PBEsol on r²SCAN+rVV10 geometries predicts that a substrate-free (11$\bar{2}$0) slab of 8 cation planes cut from hexagonal La$_2$O$_3$ (space group P-3m1) (indexed on a 3.9 × 3.9 × 6.1 Å cell, with 4 H2O taken up on each face per 41 Å² cell) (remark: not checked against measurements) has a ΔE vs. bulk hexagonal (P-3m1) plus isolated H$_2$O at 0 K of -268.6 meV per cation.